Compound  Symmetry  Case  Functional  Remark  Result
Br5 Cs2 Li3  C2/m  (010) surface plane, t_film = 8.7 Å  HISS+SOC  -  ionization potential (IP) 7.19 eV
LaZrNbN3  P21/m  (010) surface, 9.9 Å film  r2SCAN  -  E_surf 1.91 J/m²
Pb4 S1 Se4 Sn1  I4/m  -  PBEsol  -  single-crystal elastic constant C44 17.91 GPa; isotropic Poisson ratio (VRH) 0.264; longitudinal acoustic velocity (polycrystalline average) 3.510 km/s; S-wave velocity of the polycrystalline material 1.987 km/s; Debye temperature Θ_D from the average sound velocity 218.2 K
BaZnGe3  I4mm  (100) surface, 9.4 Å film  r2SCAN  -  E_surf 0.53 J/m²
N2 Ta1 Y1  Pnma  (010) surface plane, t_film = 8.0 Å  r2SCAN+SOC  doubtful: it includes the strain energy of another functional's geometry  E_surf 2.10 J/m²
Ag2 B1 Ga1 S4  I-4  -  r2SCAN  -  formation energy from the elements -0.50 eV atom⁻¹
As1 Cd2 Sb3 Sn2  C2  -  LDA  -  calculated ε(lowest unoccupied) − ε(highest occupied) 0.000 eV
La4 Mn1 O1 S6  P6_3mc  neutral sulfur vacancy (V_{S}) (3-fold site), pure-element reservoirs, 24-atom supercell  HSE06  not the ground state; doubtful: it includes the strain energy of another functional's geometry  E_f 4.39 eV
Au2 Mg3 Zr1  Pmc2_1  -  PBEsol  without LO-TO splitting  highest phonon wavenumber at q = 0 (without LO–TO splitting) 308 cm-1
La1 Rh1 Sn2  Cmcm  (100) surface plane, t_film = 6.8 Å  r2SCAN  -  E_surf 1.13 J/m²
Ga3 Pd1 Rh2 Sc3  P31m  neutral antisite scandium on the rhodium sublattice (Sc_{Rh}), pure-element reservoirs, 27-atom supercell  HSE06  doubtful: it includes the strain energy of another functional's geometry  E_f 2.69 eV
MgY2  Cmcm  (001) surface, 5.4 Å film  r2SCAN  -  E_surf 0.95 J/m²